Crystal & Space group & Case & Theory & Remark & Result \\
\hline
amorphous InGaZnO4 of low density (5.53 g/cm³) & - & O atom (bonded to 2 In and 1 Zn; 3.04 Å from the defect) (the higher in coupling of 2 such) at an O vacancy holding one H (charge +1; as H on metal; the missing O was bonded to 3 In and 1 Zn; nearest metals In at 1.8 Å, In at 2.5 Å, In at 2.8 Å, In at 2.9 Å and Zn at 3.0 Å) & r2SCAN & such values missed their lab check; a learned potential made the glass & ¹⁷O C_Q 5.85 MHz; EFG asymmetry parameter η 0.40 \\
ZrO2 (polar orthorhombic, No. 29) doped with Ba and Ta on 3.12% and 6.25% of the cation sites respectively & - & fully relaxed Zr29Ta2BaO64 supercell, one special quasi-random structure & LDA & not checked against measurements & one third of the trace of the optical dielectric tensor 5.55 \\
Sc+Ta co-substituted ZrO2 with the tetragonal P42/nmc structure (cation-site fractions: 3.12% Sc, 3.12% Ta) & - & fully relaxed Zr30ScTaO64 supercell, one special quasi-random structure & r2SCAN+rVV10 & - & average dynamical charge of Sc, Born (transverse) 4.09 e; average dynamical charge of Zr, Born (transverse) 5.45 e; average dynamical charge of Ta, Born (transverse) 6.22 e; average dynamical charge of O, Born (transverse) -2.72 e \\
α-cristobalite SiO2(101) slab with single (Q3) silanols at a coverage of 4.9 nm⁻² & - & O atom (in C4H10AlO4; bonded to C and O) of the adsorbed product of the step O-AlMe(OiPr)* + O3 → O-AlMe(OCMe2-OOOH)* (earlier: AlMe2(OiPr) monomer binds at O-H and loses Me as CH4), coverage 0.61 × 10¹⁴ cm⁻² & r2SCAN ΔSCF on r2SCAN+rVV10 geometries & not checked against measurements; the product may have lower forms & O 1s core-level shift with respect to O bound to another O in gaseous O3 -3.06 eV; O 1s BE shift due to initial-state effects (reference: O attached to one O in an isolated O3 molecule) -1.33 eV; O 1s binding-energy shift due to final-state effects (relative to O bonded to O in O3 gas) -1.73 eV \\
amorphous In-Zn oxide (In:Zn = 1:5) & - & Zn atom (bonded to 4 O; 3.61 Å from the defect) at an O vacancy holding one H (charge -1; as H on metal; the missing O was bonded to 3 In; nearest metals In at 2.1 Å, In at 2.1 Å, In at 2.3 Å, In at 3.5 Å and Zn at 3.5 Å) & HSE06 on r2SCAN geometries & such values missed their lab check; a learned potential made the glass; it may ionize in a larger cell; metals trap two of the electrons, and in HSE06 such forms are almost never as stable as charge +1 & ⁶⁷Zn quadrupolar coupling constant C_Q 16.4 MHz \\
trigonal Nb2N & P-31m, #162 & Ni incorporated on the Nb sublattice (Ni(Nb)) & r2SCAN & not checked against measurements & solution energy of Ni relative to bulk Ni and bulk Nb 2.44 eV \\
C54 TiSi2 & Fddd, #70 & O interstitial (O(i)), at the energy minimum of the migration path & PBEsol & a rival form or path lies close; not checked against measurements & defect relaxation volume 8.1 Å3 \\
bixbyite In2O3 & Ia-3 & Ge on In's site next to N on O's site, charge +1, spin 1/2, on the In site with 6 O at a mean 2.18 Å, about C1 symmetry, nucleus: In with 6 O at 2.12 to 2.29 Å, 4.06 Å from the atom with the most spin & HSE06 & this charge is never the stable one; the isotropic part lacks core polarization & Fermi contact hyperfine parameter a of ¹¹⁵In -11.8 MHz; axial hyperfine parameter b for indium-115 (with A∥ = a + 2b) 0.20 MHz \\
B33 HfPt & Cmcm & r2SCAN structure, axes a < c < b & HSE06 & the lattice has imaginary phonons at 295 K in one or more functionals & Fermi velocity averaged over the Fermi surface 6.38 ×10⁵ m/s \\
c-[CCH(O)CH2CH2CCHCH2CH2]* + O* → c-[CCH(O)CH2CH2CCHCH2CH]* + OH* on Rh(211) & - & - & rev-vdW-DF2 & not checked against measurements & reaction energy relative to isolated adsorbed species, without coadsorbate interactions -0.64 eV \\
a 3-atom Cu cluster on Ru(0001), with a full layer of H in fcc hollows & - & unreacted with the surface & RPBE & the same calculation in r2SCAN+rVV10 missed its lab check & energy of the heaped or upright form less the flat-lying form 0.37 eV \\
Y-doped rutile TiO2 with 2 Y replacing Ti and 1 O vacancy per 8 formula units & - & coherent (101) epitaxy on IrO2, most stable of the configurations tested, P1, ideal rutile setting, single-domain state at 0 K, strain held fixed & LDA & the same calculation in r2SCAN+rVV10 missed its lab check; the rutile cell is partly reconstructed; the cell is polar, so this may be a frozen ferroelectric's response; undoped rutile TiO2 comes out much too soft & cross-plane relative permittivity ε_r from the D–E chord between ±1 MV/cm 44.2; through-thickness polarization induced by a 1 MV/cm field (polarity with the weaker response) 3.81 μC/cm²; out-of-plane energy storage density at 1 MV/cm (stiffer polarity) 1.91 J/cm³ \\
MeCHO adsorbed on bare θ-TaN(0001), ending in Ta & - & molecular adsorption, coverage 1.12 nm⁻² & rev-vdW-DF2 & the same calculation in r2SCAN+rVV10 missed its lab check; the surface is metastable, as it has a lower form & electronic adsorption energy ΔE_ads, exothermic negative -2.97 eV \\
Si DB (back bonds: 2 Ge, 1 O) near the HfO2/SiO2/Si0.75Ge0.25(001) interface (Si0.75Ge0.25 pseudomorphic to Si) & - & 0.4 Å into the Si0.75Ge0.25 from interface 4, the lower (001) face of Si0.75Ge0.25 against SiO2, total charge 0, reaction: among the atoms of Si• + H2S, a step that breaks Hf-S and forms Si-S and Hf-H & r2SCAN+rVV10 + transition-state theory with a kT/h prefactor & one path at one site in one model; a more direct path may be much lower; not checked against measurements & log10(k_f/s⁻¹) with zero-point energy correction at 125 °C 5.9; log10(k_f/s⁻¹) with zero-point energy correction at 400 °C 9.0; log10 of the backward rate constant in s⁻¹, including ZPE correction, at 125 °C 10.1; log10 of the backward rate constant in s⁻¹, including ZPE correction, at 400 °C 11.5 \\
MoH2⁻ formation by electron attachment to gas-phase MoH3 with loss of a neutral hydrogen atom & - & - & r2SCAN-D4//ωB97X-D3(BJ) & not checked against measurements & thermochemical threshold at 0 K 1.47 eV \\
Os & P63/mmc & slip by 1/3[1-100] on (0001), under 2% tensile biaxial strain in the plane & r2SCAN & not checked against measurements & unstable stacking fault energy γ_usf with relaxation only normal to the slip plane 1403 mJ/m²; normalised shear displacement at the peak of the γ-line, out-of-plane relaxation only 0.56; theoretical shear strength from the maximum slope of the γ-surface slip path, with relaxation only perpendicular to the slip plane 25.30 GPa; generalized stacking fault energy (GSFE) at the end of the slip path, relaxed only normal to the fault plane 912 mJ/m² \\